DFT results

At the MACE-MPA-0 (machine-learned potential) level, Re3Pb (P4mm) shows a volume per atom of 17.8 A^3/atom.
According to DFT (PBEsol), C₈Si₅Zr₃ (P3m1) has a volume per atom of 12.5 A^3/atom.